formula; space group; system; theory; remark; result
Fe₄CoGa₂; R3̄m; (0001) slab, 17.4 Å thick; PBEsol; -; calculated band gap 0.00 eV
Ti₃TaIn₂; P4/mmm; -; HSE06; doubtful: it includes the strain energy of another functional's geometry; heat of formation -0.17 eV per atom
SrLa4Ag5; -; (110) film, about 8 Å thick, with Zn for the outermost Ag; r²SCAN; -; mean density of states in a window of roughly ±0.2 eV centred on EF 1.128 states/eV per atom
LaScC; Pmmn; (010) slab, 13.7 Å thick; HSE06; -; calculated band gap 0.00 eV